| formula | system | theory | remark | result |
|---|---|---|---|---|
| gas-phase reaction SiH3(NsBu2) + H2O → SiH3(OH) + HNsBu2 | - | PBE0-D3(BJ) | not checked against measurements; the barrier from the reactants' complex may be much higher | apparent enthalpy barrier of the single step at 298 K, relative to infinitely separated reactants 61.7 kJ/mol; single-step activation entropy from isolated reactants at T = 298 K, p = 1 bar -175 J/(mol K) |
| gas-phase reaction Ti(NMe2)3(NEt2) → Ti(NHEt)(NMe2)3 + C2H4 | - | ωB97M-V//PBE0-D3(BJ) | not checked against measurements | single-step barrier height in enthalpy at 298 K 267.9 kJ/mol; Δ‡G (one step, 298 K, 1 bar) 273 kJ/mol; Δ‡G (one step, 500 K, 1 bar) 275 kJ/mol; Δ‡G (one step, 700 K, 1 bar) 276 kJ/mol |
| insertion reaction SiCl$_4$ + SiH$_2$ → SiH$_2$ClSiCl$_3$ in the gas phase | - | ωB97M-V//ωB97X-D3(BJ) | this method missed its lab check on activation energies | activation enthalpy at 298 K relative to the separated reactants on the singlet surface -5.1 kJ/mol |
| gas-phase silyl group transfer between RhCl(CO)$_2$ and SiH$_4$ producing Rh(SiH$_3$)(CO)$_2$ and HCl | - | PBE0-D3(BJ)//ωB97X-D3(BJ) | not checked against measurements; the saddle lies below the separated products | activation enthalpy at 298 K relative to the separated reactants on the singlet surface -4.4 kJ/mol |
| exchange reaction Al(CH$_3$)$_2$Cl(g) + SiH$_2$Cl$_2$(g) → Al(CH$_3$)Cl$_2$(g) + SiH$_2$ClCH$_3$(g) | - | PBE0-D3(BJ)//ωB97X-D3(BJ) | not checked against measurements | activation enthalpy at 298 K relative to the separated reactants on the singlet surface 60.7 kJ/mol |
| gas-phase reaction VBr4 + H2O → VBr3(OH) + HBr | - | ωB97M(2)//PBE0-D3(BJ) | not checked against measurements; the barrier from the reactants' complex may be much higher | apparent enthalpy barrier of the single step at 298 K, relative to infinitely separated reactants 58.7 kJ/mol |
| oxidative addition reaction MoCl$_4$ + NH$_3$ → MoH(NH$_2$)Cl$_4$ in the gas phase | - | PW6B95-D3(BJ)//ωB97X-D3(BJ) | the same calculation in ωB97M-V missed its lab check on activation energies | Δ‡H at 298 K (triplet PES, referenced to separated reactants) 250.6 kJ/mol |
| the gas-phase reaction In(iPr-fmd)3 + NH3 → In(NH2)(iPr-fmd)2 + HiPr-fmd | iPr-fmd: N,N'-diisopropylformamidinato | ωB97M(2)//PBE0-D3(BJ) | not checked against measurements; the saddle lies below the separated products; the barrier from the reactants' complex may be much higher | apparent enthalpy barrier of the single step at 298 K, relative to infinitely separated reactants 4.4 kJ/mol |
| gas-phase reaction Ti(NMe2)4 + NH3 → Ti(NH2)(NMe2)3 + HNMe2 | - | CCSD(T)//PBE0-D3(BJ) | not checked against measurements; the barrier from the reactants' complex may be much higher | apparent enthalpy barrier of the single step at 298 K, relative to infinitely separated reactants 48.2 kJ/mol |
| gas-phase reaction Si(NHMe)(OMe)3 → SiH(OMe)3 + HN=CH2 | - | r2SCAN-D4//PBE0-D3(BJ) | not checked against measurements | single-step barrier height in enthalpy at 298 K 309.4 kJ/mol |
| the gas-phase reaction Al(N(CH3)2)2(hfac) → Al(CH3NCH2)(hfac) + HN(CH3)2 | hfac: hexafluoroacetylacetonate | r2SCAN-D4//PBE0-D3(BJ) | the same calculation in ωB97M-V missed its lab check on main-group barriers; the saddle lies below the separated products | activation enthalpy of an individual reaction step at 298 K 208.1 kJ/mol |
| gas-phase reaction Ge(NEtMe)2 → Ge(NHMe)(NEtMe) + C2H4 | - | CCSD(T)//PBE0-D3(BJ) | not checked against measurements | single-step barrier height in enthalpy at 298 K 280.7 kJ/mol |